Within MACE-MPA-0+D3(BJ) (machine-learned potential), CuNbS<sub>3</sub> in R3c, No. 161 is found to have a formation energy of -0.63 eV/atom.
Within GGA-PBEsol, CoPt<sub>2</sub>NiAl<sub>4</sub> in I4mm, No. 107 is found to have a formation energy of -0.80 eV/atom.
Pb<sub>2</sub>HfSnO<sub>6</sub> in C2/m, No. 12 was studied in r²SCAN, where its formation energy equals -2.18 eV/atom.
Within SevenNet-l3i5 (machine-learned potential), Ni<sub>2</sub>GeSi in P2<sub>1</sub>, No. 4 is found to have a formation energy of -0.31 eV/atom.
Li2NbSbO6 in R3 was studied in LDA, where its formation energy equals -2.40 eV/atom.
NbZr3Si2Ge2 in Pm was studied in GGA-PBE, where its formation energy equals -0.75 eV/atom.
Within GGA-PBE, Sn<sub>3</sub>Ge<sub>4</sub>Se<sub>7</sub> in C2/m, No. 12 is found to have a formation energy of -0.30 eV/atom.
Within MACE-MPA-0+D3(BJ) (machine-learned potential), AlInGa2O6 in R3 is found to have a formation energy of -2.27 eV/atom.
HfTiGe<sub>2</sub> in Cmmm, No. 65 was studied in MACE-MPA-0 (machine-learned potential), where its formation energy equals -0.46 eV/atom.
Ni<sub>2</sub>RuGe in Fm-3m, No. 225 was studied in PW91, where its formation energy equals 0.10 eV/atom.
SrLuCuS<sub>3</sub> in Cmcm, No. 63 was studied in AM05, where its formation energy equals -1.73 eV/atom.
Within PET-OMAD-S (machine-learned potential), Mo<sub>4</sub>SSe<sub>4</sub>Te<sub>3</sub> in Pm, No. 6 (remark: doubtful: it includes the strain energy of another functional's geometry) is found to have a formation energy of -0.54 eV/atom.
BiSbO4 in Cmmm was studied in r²SCAN+rVV10 (remark: doubtful: it includes the strain energy of another functional's geometry), where its formation energy equals -1.47 eV/atom.
TaGe2Sb in P3m1 was studied in rSCAN (remark: doubtful: it includes the strain energy of another functional's geometry), where its formation energy equals 0.36 eV/atom.
Cs<sub>2</sub>Sr<sub>8</sub>Si<sub>3</sub>S<sub>5</sub> in Fmm2, No. 42 was studied in GGA-PBE, where its formation energy equals -0.95 eV/atom.
MgZnSSe in P3m1, No. 156 was studied in GGA-PBE, where its formation energy equals -1.05 eV/atom.
Within MACE-MPA-0 (machine-learned potential), Fe<sub>3</sub>Pt in R-3m, No. 166 is found to have a formation energy of -0.03 eV/atom.
Mg<sub>5</sub>S<sub>4</sub>Se in R3m, No. 160 was studied in MACE-MPA-0 (machine-learned potential), where its formation energy equals -1.38 eV/atom.
SnGe<sub>3</sub>Se<sub>8</sub> in P-4, No. 81 was studied in WC (remark: doubtful: it includes the strain energy of another functional's geometry), where its formation energy equals -0.23 eV/atom.
KBa2Bi3O9 in P-3m1 was studied in MACE-MPA-0 (machine-learned potential), where its formation energy equals -1.76 eV/atom.
Within r²SCAN, cubic germanium monosulfide in Fm-3m, No. 225 is found to have a formation energy of -0.16 eV/atom. When GeS (Pnma) is measured, the formation enthalpy is -69 kJ/mol (298 K).
Pb<sub>6</sub>C<sub>5</sub>Ge in Pmm2, No. 25 was studied in SCAN (remark: doubtful: it includes the strain energy of another functional's geometry), where its formation energy equals 1.28 eV/atom.
ZrHf<sub>3</sub>Si<sub>4</sub> in Pmmm, No. 47 was studied in LDA (remark: doubtful: it includes the strain energy of another functional's geometry), where its formation energy equals -0.58 eV/atom.
Within PBE+U, Cs<sub>4</sub>Fe<sub>2</sub>O<sub>5</sub> in C2/c, No. 15 is found to have a formation energy of -1.66 eV/atom.